First-principles data

Within r2SCAN, the (101) surface of Fe5Si [P4/mmm] (10.6 Å film) is found to have an electronic DOS in a window of about ±0.2 eV centered on the Fermi energy of 0.598 states/eV per atom, a DOS spin polarization near EF of -44.41 % and a largest local magnetic moment (spin contribution) of 3.055 Bohr magnetons.